Calculations on an F atom (bonded to Al of the surface) of reacted CF2 (split into CF (on Al and O) and F (on Al)) on non-crystalline Al2O3 carrying 7.2 fluorine atoms per nm² of surface (θ = 0.90 nm⁻²) with HSE06 ΔSCF on r2SCAN+rVV10 geometries (remark: its lab check passed, but had no case like this; one small patch, and a learned potential made the glass; the surface is metastable, as it has a lower form; other products may be lower) yield a F 1s core-level binding energy (CLBE, from the surface's pre-adsorption vacuum level, aligned to one measured peak) of 691.51 eV.

With HSE06 ΔSCF on r2SCAN+rVV10 geometries, we obtain for a surface F atom (bonded to Hf, and to Mg of the adsorbate; 0.1 Å above the adsorbate-free surface's top heavy atom) beside intact adsorbed MgCp2 on surface-fluorinated (-111)-oriented monoclinic HfO2 (fluorine areal density 18.3 nm⁻²) (θ = 0.76 nm⁻²) (remark: its lab check passed, but had no case like this; the surface is metastable, as it has a lower form; partly dissociated, with a bond stretched by over 18%; a bond of the surface opens) a F 1s core-level binding energy (CLBE, from the surface's pre-adsorption vacuum level, aligned to one measured peak) of 692.65 eV.

Calculations on a surface F atom (bonded to Al; 0.1 Å below the adsorbate-free surface's top heavy atom; one of 5 alike) beside intact adsorbed HNMe2 on (0001)-oriented AlN with three-quarters of a monolayer of fluorine atoms, referenced to the topmost aluminum layer (θ = 1.00 nm⁻²) with PBEsol ΔSCF on r2SCAN+rVV10 geometries (remark: its lab check passed, but had no case like this; the slab has an unscreened polarization field; the slab's own field lowers the top's lines by roughly 0.55 eV against the substrate's; a bond of the surface opens) yield a F 1s core-level binding energy (CLBE, from the surface's pre-adsorption vacuum level, aligned to one measured peak) of 690.48 eV.